Simulation summary

compound; case; method; remark; average length of the bonds undergoing the stretching vibration [Å]
α-cristobalite SiO2(101) with 4.9 single silanols per nm²; band of the O-H stretch of hydrogen-bonded OH bonded to Si (one mode per cell) at the reacting site after the step O-SiMe3* + MgCp2 → O-Mg(C5H5)* + Si(C5H5)Me3 (earlier: SiMe3(NMe2) binds at O-H and loses NMe2 as HNMe2), 1.6 nm² cell; DFT-PBEsol; the product may have lower forms; 0.997